| compound | symmetry | functional | valence band effective density of states N<sub>v</sub> at room temperature [cm⁻³] | energy separation to the next valence band of the same spin [eV] | absolute energy difference between the majority- and minority-spin VBMs [eV] |
|---|---|---|---|---|---|
| Li<sub>4</sub>Mn<sub>3</sub>O<sub>7</sub> | P-1, triclinic | r2SCAN+U | 7.4e+20 | 0.00 | 0.00 |
| Rb3Y2US6 | C2/m | r2SCAN+rVV10 | 4.4e+20 | 0.00 | 2.62 |
| Ba<sub>3</sub>Mo<sub>2</sub>O<sub>2</sub>(PO<sub>4</sub>)<sub>4</sub> | P-1, triclinic | r2SCAN+U | 3.3e+20 | 0.01 | 1.06 |
| Li<sub>3</sub>Mn(PO<sub>4</sub>)<sub>2</sub> | C2/c, monoclinic | r2SCAN+U | 1.4e+20 | 0.04 | 0.63 |
| NaPuO(AsO<sub>4</sub>) | C2/c, monoclinic | DFT (r2SCAN) | 8.4e+20 | 0.21 | 1.82 |
| Cs<sub>4</sub>ScPu<sub>3</sub>S<sub>8</sub> | R-3m, rhombohedral | r2SCAN+rVV10 | 1.1e+21 | 0.00 | 1.80 |
| CsMn2GeCl8 | P-3 | r2SCAN+U+rVV10 | 8.6e+20 | 0.90 | 0.58 |
| V<sub>4</sub>O<sub>3</sub>F<sub>9</sub> | P1, triclinic | r2SCAN+U | 3.7e+20 | 0.00 | 2.52 |